Simulation summary

SCAN gives the point defect Va_Mo⁰ in Mo₂ZnMgN₄ in No. 164 (32-atom cell) (remark: doubtful: the moment doesn't fit the electron count, so bands are partly filled on this k-mesh) a calculated gap between filled and empty levels of 0.000 eV.

SevenNet-l3i5 (machine-learned potential) gives AlInO₃ in No. 161 a volume of 10.6 Å³ per atom.

r²SCAN predicts that the point defect W_Nb in NbAgCs₂Se₄ in No. 70 (1 in 4) has a substitution energy of 2.57 eV.

AM05 predicts that HgZnSSe in P2221 has a calculated smallest direct gap of 0.329 eV.

HSE06 predicts that the point defect P_S in a sheet of In₂TeS (1 in 9) (remark: doubtful) has an ionization potential of 6.12 eV.

PBEsol gives the (101) face of Co₂BaN₂ in No. 140 (5.0 Å film) a work function of 3.36 eV.

HSE06 gives the point defect Cu_Ni in NiRh₂Sc in No. 123 (1 in 8) a density of states within about 0.4 eV of the Fermi level of 0.715 states/eV per atom.

HSE06 predicts that Sn₂SO₃ in No. 166 has a calculated band gap of 3.18 eV.

r²SCAN gives the point defect O_P (site 2 of 6) in Mo₃WP₆As₂ in No. 8 (1 in 18) a substitution energy of 0.45 eV.

optPBE-vdW predicts that a (100) film of LaPdSb2 (about 9 Å thick, with Sn for the outermost Sb) (remark: doubtful) has a density of states within about 0.2 eV of the Fermi level of 0.504 states/eV per atom.

r²SCAN predicts that the point defect W_Cu in L12 Cu₃Au in No. 221 (1 in 24) has a density of states within about 0.4 eV of the Fermi level of 0.387 states/eV per atom.

PET-MAD-S 1.6 (machine-learned potential) gives Re₄ZrHf in No. 186 a bulk modulus of 159 GPa.

revPBE0 predicts that the point defect Va_Zr⁰ in ZrTl₂S₃ in No. 11 (24-atom cell) has a calculated widest gap near the Fermi level of 1.644 eV and a calculated gap between filled and empty levels of 1.644 eV.

vdW-DF-cx gives BiZn₂Ba₄Sb₃ in No. 8 (remark: doubtful: it includes the strain energy of another functional's geometry) an energy of mixing from Ba2ZnBi2 and Ba2ZnSb2 in the Cmc21 structure of -0.312 meV/atom.

HSE06 predicts that Ba substituting for Lu (site 2 of 3) in YLuO3 in Cm (1 in 6) has a calculated widest gap near the Fermi level of 3.270 eV, a calculated gap between filled and empty levels of 2.058 eV, a net spin moment of the cell of 1 μB and a largest spin moment on one atom of 0.543 μB.

r²SCAN+D3(BJ) predicts that the (100) face of Hf₅N₄ in No. 87 (3.5 Å film) has a work function of 2.68 eV.

r²SCAN gives the (101̄0) face of Mo₃W₅ in No. 155 (4.1 Å film) a mean distance to the nearest neighbour of 2.481 Å, a distance between the film's outermost nuclei of 2.378 Å and a shortest distance between two atoms of 2.402 Å.

HSE06 gives the (11-20) surface of Hf4BiAsP2 in P-6m2 (5.6 Å film) a density of states within about 0.2 eV of the Fermi level of 0.216 states/eV per atom.

HSE06 gives the (001) face of TiHfSi in No. 129 (14.5 Å film) (remark: doubtful: it includes the strain energy of another functional's geometry) a surface energy of 1.98 J/m².

SCAN+rVV10 gives the (112̄0) face of CaSrNCl in No. 160 (11.2 Å film) (remark: doubtful: it includes the strain energy of another functional's geometry) a surface energy of 1.03 J/m².

HSE06+D3 predicts that a sheet of TaO2I in Cmcm (1 layer) has a cleavage energy of 0.18 J/m².

r²SCAN gives GeSiC3 in Cm a density of states within about 0.4 eV of the Fermi level of 0.126 states/eV per atom.

LAK gives InCdRbIBr₅ in No. 1 (remark: doubtful: it includes the strain energy of another functional's geometry) a formation energy of -1.39 eV per atom.

PBEsol gives the (001) face of Cu₂LiKBr₄ in No. 23 (12.5 Å film) an electron affinity of 3.15 eV.